MS2 gives PdH (No. 225) a lattice constant a of 4.082 Å. As measured, it has a = 4.1 Å (NaCl type, approximate value).
BEEF-vdW predicts that CeNi2Al3 (P6/mmm) has a net magnetic moment μ of 0.00 μB per atom.